Simulation summary

amorphous Al2O3 on an amorphous SiO2 substrate, O atom (bonded to 2 Si at 1.61 to 1.63 Å with an angle of 151°; 3.6 Å from the defect's centre; 5.4 Å into the amorphous SiO2 from the interface) at interstitial H (charge +1; 3.3 Å into the amorphous SiO2 from the interface) in a stack; HSE06 (remark: one small model of the interface); intrinsic-atomic-orbital (IAO) charge of O (ground state): -0.93 e